Calculated properties

crystal; space group; case; functional; minimum Pt–As interatomic distance in charge state -2 [angstrom]; Pt off-site displacement, q = -2 [angstrom]
InAl3As4; P-43m; Pt on Al's site, an ordered alloy; HSE06; 2.45; 0.01